Computed values

* Fr2Ag2ZrSe4 (C222): r2SCAN+rVV10 frequency of the highest phonon mode 284 1/cm, zone-center wavenumber ν_LO of the highest longitudinal mode 284 1/cm, phonon band centre 109 1/cm, Debye temperature from the mean phonon frequency 209 K, max. phononic bandgap width 58 1/cm, vibrational zero-point energy 20.3 meV atom⁻¹
* ZnBeTe2 (R3m): r2SCAN+rVV10 and r2SCAN maximum thickness-shear electromechanical coupling coefficient k² 0.6 %, largest thin-film piezoelectric coefficient e_31,f 0.13 C m⁻², max. energy harvesting FoM 0.22 GPa
* Ba(BF4)2 (C2/m), conduction electrons: r2SCAN + SOC peak thermoelectric power factor per relaxation time at room temperature 4.4 ×10¹⁰ W/(m K² s), peak thermoelectric power factor per relaxation time at 600 K 13 ×10¹⁰ W/(m K² s), peak thermoelectric power factor per relaxation time at 900 K 23 ×10¹⁰ W/(m K² s)
* RbBrO3 (R3m): r2SCAN highest polar longitudinal optical phonon frequency 836 1/cm